Relaxed structures from a DFT study of Sn on In's site at the P core of the 90° Shockley partial in InP (F-43m)

They can include metastable forms and reference structures, such as a clean host or a free molecule. Learned potentials proposed many of the starting structures, and made any amorphous part.

The defect in the dipole's cell (In287P288Sn, net moment 1 μB), relaxed in r2SCAN:
576
Lattice="20.4103 -20.5032 0.021 22.9027 20.5032 -0.0398 0 0 16.707" pbc="T T T"
P 11.418 -10.668 0.022
P 21.143 -7.265 0.001
P 28.307 -7.262 0.002
In 8.954 -6.366 0.015
In 23.552 -6.4 -0.002
In 30.703 -6.422 0.024
P 30.78 -3.854 0.011
P 8.852 -3.812 0.013
P 23.703 -3.84 -0.006
In 3.963 -2.978 0.003
In 18.932 -2.992 -0.003
P 19.358 -0.458 -0.009
In 1.105 0.426 0.001
In 8.183 0.405 0.033
P 36.876 2.935 -0.006
P 22.071 2.987 -0.009
P 29.372 3.002 -0.014
In 17.377 3.891 -0.005
In 24.486 3.865 -0.006
P 17.444 6.435 0.002
P 24.6 6.421 -0.005
P 31.881 6.364 0.043
In 19.834 7.277 -0.007
In 27.019 7.271 0.004
In 34.306 7.252 -0.005
P 12.648 9.789 -0.019
P 19.844 9.828 -0.003
P 27.054 9.831 -0.006
In 15.04 10.628 0.017
In 22.239 10.691 -0.013
In 29.475 10.686 0.007
P 22.184 13.249 -0.022
P 29.442 13.248 -0.017
In 17.391 14.022 -0.018
In 24.589 14.105 -0.025
P 3.53 -0.441 0.065
In 31.855 3.786 0.124
P 15.001 13.182 0.058
In 14.542 0.589 0.195
In 33.177 -3.069 0.254
P 33.928 -0.609 0.905
In 12.052 0.593 1.461
P 36.001 -0.628 1.745
P 12.755 -3.721 1.928
In 12.676 -6.299 2.029
P 30.028 -0.485 2.023
In 40.845 0.446 2.037
In 25.346 0.451 2.024
P 11.423 3.037 2.011
In 6.753 3.894 2.03
In 13.785 3.937 2.045
In 9.064 7.278 2.027
P 20.832 16.64 2.045
In 23.221 17.51 2.043
P 22.837 20.056 2.045
P 17.622 -17.509 2.089
In 20.034 -16.65 2.094
P 19.913 -14.096 2.092
P 27.082 -14.062 2.065
In 15.03 -13.268 2.098
In 22.32 -13.243 2.09
P 15.038 -10.689 2.093
P 22.288 -10.686 2.087
P 29.448 -10.682 2.075
In 31.858 -9.903 2.083
In 10.217 -9.762 2.116
In 17.466 -9.827 2.094
In 24.687 -9.822 2.088
P 31.845 -7.363 2.088
P 17.521 -7.26 2.098
P 24.724 -7.267 2.086
P 10.234 -7.176 2.102
In 19.948 -6.408 2.091
In 27.122 -6.421 2.086
P 27.228 -3.862 2.079
P 5.223 -3.816 2.103
P 20.103 -3.849 2.097
In 36.512 -3.142 2.09
In 22.528 -2.972 2.081
In 29.619 -3.026 2.097
In 7.646 -2.915 2.139
In 15.283 -2.933 2.059
P 15.903 -0.446 2.116
P 22.918 -0.429 2.073
In 4.781 0.429 2.13
In 18.276 0.417 2.108
P 4.389 2.976 2.069
P 18.508 2.973 2.081
P 25.7 2.996 2.076
In 35.541 3.719 2.081
In 20.899 3.849 2.085
In 28.151 3.843 2.095
P 35.507 6.317 2.07
P 21.007 6.406 2.083
P 28.238 6.407 2.093
P 13.84 6.472 2.078
In 30.675 7.243 2.137
In 16.244 7.259 2.085
In 23.406 7.279 2.085
P 16.245 9.806 2.099
P 23.439 9.838 2.078
P 30.707 9.824 2.097
In 18.636 10.657 2.084
In 25.849 10.7 2.081
P 18.585 13.211 2.079
P 25.814 13.261 2.067
In 20.971 14.084 2.067
In 28.23 14.128 2.074
In 34.225 -6.543 2.199
P 7.234 -0.377 2.251
P 33.028 2.885 2.256
P 34.162 -4.004 2.371
In 32.337 0.419 2.65
P 12.315 -0.421 3.853
In 37.086 0.425 3.992
In 11.645 -2.886 4.087
P 26.438 -0.438 4.145
P 39.564 -0.44 4.055
In 28.824 0.429 4.064
P 14.921 2.967 4.117
P 7.873 3.103 4.141
In 39.287 3.836 4.13
In 10.264 3.936 4.11
P 10.255 6.478 4.117
P 24.436 16.648 4.135
In 19.639 17.523 4.124
P 21.226 -17.521 4.18
In 23.627 -16.663 4.182
P 16.276 -14.107 4.18
P 23.506 -14.108 4.178
In 25.901 -13.254 4.171
In 18.697 -13.249 4.179
P 11.423 -10.682 4.195
P 18.679 -10.69 4.177
P 25.855 -10.701 4.174
In 28.251 -9.875 4.168
In 13.837 -9.769 4.172
In 21.093 -9.834 4.176
P 21.144 -7.275 4.175
P 28.25 -7.332 4.174
P 13.864 -7.185 4.151
In 30.661 -6.594 4.183
In 16.315 -6.368 4.183
In 23.548 -6.405 4.173
In 9.032 -6.236 4.193
P 30.64 -4.07 4.164
P 37.705 -3.91 4.187
P 16.436 -3.806 4.191
P 23.691 -3.849 4.17
P 9.066 -3.631 4.198
In 3.938 -2.99 4.181
In 18.905 -2.972 4.181
In 26.093 -2.985 4.168
P 3.535 -0.448 4.173
P 19.351 -0.439 4.241
In 1.131 0.432 4.15
In 14.711 0.395 4.192
In 21.776 0.435 4.192
P 22.084 2.985 4.171
P 29.352 2.95 4.197
P 36.847 2.967 4.15
In 17.31 3.82 4.158
In 24.499 3.86 4.165
P 17.411 6.378 4.168
P 24.614 6.423 4.169
P 31.879 6.35 4.247
In 19.803 7.243 4.168
In 34.31 7.234 4.166
In 12.652 7.283 4.165
In 27.032 7.289 4.176
P 12.641 9.824 4.169
P 19.831 9.8 4.165
P 27.08 9.857 4.167
In 15.05 10.606 4.196
In 22.224 10.675 4.165
In 29.504 10.734 4.177
P 15.028 13.146 4.238
P 22.177 13.233 4.153
P 29.511 13.315 4.158
In 17.395 14.038 4.174
In 24.578 14.094 4.152
In 31.847 3.77 4.342
In 8.357 0.585 4.38
In 32.929 -3.127 4.461
P 32.251 -0.641 5.125
In 10.841 0.585 5.651
P 30.179 -0.632 5.968
P 36.123 -0.509 6.135
In 40.816 0.431 6.148
In 29.59 -3.127 6.243
P 11.428 3.034 6.174
In 13.819 3.85 6.221
P 13.833 6.407 6.235
In 9.065 7.272 6.219
P 18.601 13.189 6.246
P 25.802 13.245 6.241
In 20.977 14.09 6.238
In 28.218 14.106 6.239
P 20.838 16.649 6.213
In 23.225 17.522 6.221
P 22.846 20.071 6.193
P 17.597 -17.52 6.262
In 20.017 -16.664 6.267
P 19.901 -14.106 6.27
P 27.081 -14.068 6.273
In 22.311 -13.254 6.268
In 15.072 -13.225 6.269
P 15.055 -10.659 6.257
P 22.279 -10.695 6.267
P 29.45 -10.684 6.259
In 31.854 -9.884 6.284
In 10.219 -9.768 6.282
In 17.482 -9.817 6.264
In 24.677 -9.832 6.259
P 17.535 -7.258 6.257
P 24.711 -7.277 6.264
P 31.845 -7.342 6.294
P 10.233 -7.181 6.278
In 27.112 -6.45 6.265
In 34.238 -6.541 6.34
In 19.96 -6.407 6.263
In 12.674 -6.302 6.263
P 20.115 -3.852 6.259
P 27.197 -3.897 6.268
P 5.2 -3.845 6.261
P 12.742 -3.718 6.268
In 36.511 -3.055 6.259
In 22.539 -2.979 6.266
In 7.612 -2.922 6.263
In 15.249 -2.917 6.3
P 6.988 -0.435 6.314
P 22.952 -0.44 6.27
In 4.62 0.422 6.297
In 18.11 0.427 6.311
In 25.356 0.46 6.261
P 4.379 2.98 6.257
P 18.481 2.972 6.254
P 25.688 3.004 6.262
In 20.885 3.839 6.252
In 35.635 3.837 6.284
In 6.754 3.884 6.256
In 28.127 3.857 6.258
P 20.998 6.399 6.256
P 28.232 6.417 6.269
P 35.557 6.399 6.256
In 16.232 7.224 6.258
In 23.4 7.269 6.253
In 30.665 7.264 6.312
P 16.251 9.77 6.27
P 23.433 9.829 6.253
P 30.703 9.838 6.272
In 18.638 10.638 6.254
In 25.843 10.687 6.253
P 15.652 -0.38 6.418
P 33.217 2.93 6.438
P 34.196 -3.997 6.453
In 33.841 0.45 6.823
P 10.57 -0.439 8.028
In 29.132 0.434 8.218
In 37.353 0.391 8.175
In 25.894 -13.203 8.345
P 25.874 -10.653 8.349
In 28.278 -9.822 8.343
P 13.897 -7.232 8.327
In 16.338 -6.399 8.35
P 37.708 -3.946 8.325
P 16.488 -3.846 8.345
In 11.27 -2.906 8.259
P 19.359 -0.456 8.345
P 39.743 -0.459 8.28
P 26.645 -0.431 8.274
In 21.76 0.44 8.333
P 7.929 2.979 8.323
P 22.069 2.988 8.344
P 29.391 2.976 8.324
P 14.999 3.101 8.334
In 39.288 3.848 8.326
In 10.29 3.889 8.274
In 17.375 3.892 8.348
In 24.484 3.867 8.345
P 10.251 6.436 8.301
P 24.598 6.422 8.348
In 12.653 7.238 8.323
In 34.307 7.249 8.349
In 19.831 7.278 8.346
P 12.647 9.781 8.335
P 19.842 9.829 8.35
P 27.053 9.83 8.347
In 22.236 10.693 8.341
P 29.441 13.248 8.337
P 22.183 13.25 8.332
In 17.405 14.01 8.331
In 24.588 14.106 8.329
P 24.453 16.662 8.312
In 19.647 17.49 8.311
P 21.215 -17.523 8.357
In 23.613 -16.66 8.361
P 16.28 -14.096 8.362
P 23.51 -14.1 8.356
In 18.701 -13.24 8.361
P 11.419 -10.67 8.376
P 18.679 -10.679 8.358
In 13.845 -9.802 8.352
In 21.094 -9.825 8.357
P 21.146 -7.264 8.358
P 28.308 -7.266 8.354
In 8.953 -6.367 8.368
In 23.556 -6.399 8.357
In 30.707 -6.433 8.371
P 30.788 -3.866 8.37
P 8.851 -3.813 8.367
P 23.714 -3.838 8.358
In 3.963 -2.979 8.358
In 18.933 -2.99 8.351
In 26.125 -2.961 8.36
P 3.529 -0.442 8.419
In 1.105 0.425 8.356
In 8.181 0.403 8.387
P 36.874 2.926 8.352
P 17.441 6.435 8.352
P 31.885 6.353 8.397
In 27.018 7.27 8.357
In 15.053 10.58 8.357
In 29.473 10.686 8.361
P 15.033 13.122 8.382
In 14.539 0.589 8.549
In 31.869 3.771 8.477
In 33.197 -3.103 8.614
P 33.924 -0.635 9.256
In 12.051 0.592 9.815
P 35.998 -0.656 10.097
P 12.754 -3.721 10.28
P 17.622 -17.51 10.443
In 20.034 -16.649 10.448
P 19.914 -14.095 10.446
P 27.079 -14.062 10.419
In 22.322 -13.241 10.444
P 15.039 -10.689 10.447
P 22.292 -10.683 10.442
P 29.443 -10.684 10.429
In 31.852 -9.915 10.438
In 17.467 -9.826 10.448
In 24.692 -9.819 10.442
P 31.843 -7.375 10.44
P 24.735 -7.262 10.443
In 19.949 -6.407 10.446
In 27.134 -6.416 10.44
In 12.675 -6.299 10.382
In 36.532 -3.168 10.426
In 22.529 -2.969 10.436
In 15.281 -2.931 10.411
P 30.049 -0.484 10.397
P 22.94 -0.427 10.414
In 25.377 0.45 10.35
In 40.842 0.445 10.394
P 4.389 2.975 10.423
P 11.422 3.035 10.366
P 18.506 2.977 10.435
P 25.706 2.996 10.42
In 35.539 3.718 10.438
In 28.16 3.83 10.434
In 6.752 3.894 10.384
In 13.784 3.936 10.399
In 20.897 3.852 10.438
P 35.508 6.315 10.424
P 21.004 6.409 10.437
P 28.242 6.397 10.438
P 13.839 6.47 10.432
In 16.246 7.249 10.443
In 9.061 7.276 10.382
In 23.403 7.28 10.438
P 23.437 9.84 10.432
P 30.707 9.821 10.449
In 18.636 10.654 10.44
In 25.847 10.7 10.434
P 18.588 13.208 10.437
P 25.812 13.261 10.422
In 20.972 14.083 10.423
In 28.229 14.128 10.428
P 20.836 16.639 10.406
In 23.223 17.511 10.4
P 22.836 20.056 10.401
In 15.031 -13.268 10.452
In 10.217 -9.763 10.469
P 17.522 -7.26 10.452
P 10.233 -7.177 10.455
In 34.253 -6.657 10.52
P 27.264 -3.858 10.45
P 5.221 -3.816 10.458
P 20.105 -3.846 10.451
In 29.661 -3.023 10.469
In 7.646 -2.915 10.493
P 15.902 -0.445 10.469
In 4.78 0.429 10.484
In 18.274 0.42 10.46
In 30.677 7.24 10.487
P 16.248 9.794 10.458
P 7.234 -0.377 10.606
P 33.036 2.865 10.614
P 34.217 -4.133 10.668
In 32.371 0.388 11.047
P 12.316 -0.421 12.207
In 37.071 0.416 12.344
In 11.645 -2.886 12.44
P 39.555 -0.441 12.411
In 28.805 0.444 12.422
P 21.229 -17.518 12.534
In 23.63 -16.657 12.536
P 16.277 -14.108 12.534
P 23.512 -14.101 12.532
In 18.698 -13.249 12.532
In 25.907 -13.241 12.525
P 11.423 -10.679 12.548
P 18.681 -10.689 12.53
P 25.87 -10.685 12.528
In 13.837 -9.768 12.525
In 21.095 -9.832 12.529
In 28.267 -9.845 12.522
P 21.148 -7.274 12.528
P 28.29 -7.293 12.529
P 13.864 -7.184 12.504
In 30.708 -6.549 12.54
In 16.315 -6.367 12.535
In 23.552 -6.402 12.526
In 9.032 -6.236 12.546
P 30.787 -3.997 12.538
P 37.699 -3.91 12.547
P 16.434 -3.805 12.542
P 23.696 -3.846 12.523
In 3.938 -2.99 12.536
In 18.901 -2.969 12.531
In 26.099 -2.981 12.523
P 3.535 -0.448 12.528
P 26.425 -0.433 12.491
In 1.132 0.434 12.504
In 14.712 0.395 12.546
In 21.784 0.436 12.532
P 14.921 2.968 12.472
P 22.086 2.986 12.52
P 29.35 2.96 12.548
P 36.846 2.963 12.505
P 7.872 3.104 12.494
In 17.31 3.823 12.516
In 39.286 3.835 12.484
In 10.263 3.936 12.464
In 24.502 3.858 12.513
P 17.409 6.381 12.531
P 24.616 6.421 12.519
P 10.254 6.479 12.472
In 19.803 7.244 12.524
In 34.31 7.237 12.518
In 12.652 7.281 12.52
In 27.034 7.285 12.522
P 12.641 9.822 12.524
P 19.829 9.801 12.524
P 27.08 9.853 12.517
In 22.223 10.675 12.521
In 29.503 10.734 12.528
P 22.175 13.233 12.511
P 29.51 13.315 12.51
In 17.397 14.037 12.53
In 24.577 14.093 12.508
P 24.436 16.648 12.493
In 19.634 17.524 12.481
P 9.066 -3.631 12.551
P 19.357 -0.437 12.588
P 31.88 6.351 12.598
In 15.057 10.587 12.56
P 15.037 13.125 12.6
Sn 33.087 -2.945 12.706
In 8.357 0.585 12.734
In 31.849 3.771 12.688
P 32.144 -0.579 13.567
In 10.842 0.585 14.005
P 30.079 -0.545 14.408
P 36.102 -0.5 14.493
In 40.814 0.431 14.5
P 11.429 3.035 14.528
P 22.845 20.072 14.546
P 17.599 -17.519 14.615
In 20.019 -16.662 14.62
P 19.904 -14.104 14.623
P 27.081 -14.065 14.627
In 15.074 -13.221 14.622
In 22.314 -13.25 14.621
P 15.056 -10.656 14.609
P 22.285 -10.69 14.62
P 29.45 -10.678 14.613
In 31.853 -9.883 14.638
In 10.219 -9.766 14.635
In 17.483 -9.816 14.617
In 24.684 -9.825 14.612
P 17.534 -7.257 14.609
P 24.723 -7.27 14.615
P 10.233 -7.18 14.631
In 19.958 -6.407 14.614
In 27.124 -6.436 14.617
In 12.674 -6.301 14.616
P 20.109 -3.852 14.608
P 27.231 -3.882 14.611
P 5.201 -3.845 14.614
P 12.743 -3.717 14.622
In 29.621 -3.071 14.589
In 22.531 -2.978 14.612
In 36.496 -3.047 14.614
In 7.613 -2.922 14.617
P 22.94 -0.439 14.618
In 4.621 0.424 14.65
In 25.34 0.465 14.61
P 4.38 2.982 14.61
P 18.484 2.971 14.608
P 25.687 3.007 14.614
In 20.889 3.836 14.604
In 35.638 3.848 14.634
In 6.754 3.887 14.61
In 13.82 3.851 14.575
In 28.125 3.865 14.612
P 13.834 6.409 14.59
P 21.001 6.397 14.61
P 28.231 6.423 14.62
P 35.558 6.408 14.608
In 16.231 7.232 14.622
In 9.065 7.276 14.572
In 23.403 7.266 14.606
P 16.246 9.781 14.647
P 23.435 9.826 14.606
P 30.703 9.841 14.623
In 18.637 10.641 14.613
In 25.845 10.684 14.605
P 18.595 13.194 14.609
P 25.803 13.243 14.593
In 20.973 14.091 14.595
In 28.218 14.105 14.592
P 20.83 16.65 14.572
In 23.219 17.522 14.577
P 31.843 -7.34 14.656
In 34.23 -6.539 14.682
In 15.25 -2.916 14.653
P 6.989 -0.435 14.668
In 18.116 0.426 14.662
In 30.664 7.268 14.662
P 34.16 -3.982 14.77
P 15.656 -0.379 14.77
P 33.216 2.956 14.795
In 33.827 0.479 15.19
P 10.572 -0.438 16.381
In 37.353 0.402 16.521
In 11.272 -2.905 16.613
P 39.739 -0.456 16.632
In 29.029 0.472 16.604
In 10.291 3.892 16.627
P 21.216 -17.522 16.71
In 23.614 -16.659 16.714
P 16.281 -14.093 16.715
P 23.511 -14.099 16.71
In 18.702 -13.239 16.714
In 25.895 -13.201 16.7
P 18.678 -10.678 16.71
P 25.875 -10.651 16.702
In 13.845 -9.801 16.705
In 21.094 -9.825 16.708
In 28.279 -9.818 16.699
P 13.897 -7.232 16.681
In 16.338 -6.399 16.703
P 37.679 -3.933 16.688
P 16.487 -3.846 16.699
In 26.109 -2.961 16.694
P 26.575 -0.426 16.652
In 21.758 0.439 16.687
P 7.931 2.981 16.675
P 15 3.101 16.687
In 39.291 3.852 16.678
P 10.253 6.441 16.652
In 12.656 7.245 16.677
P 24.453 16.661 16.664
In 19.629 17.492 16.664
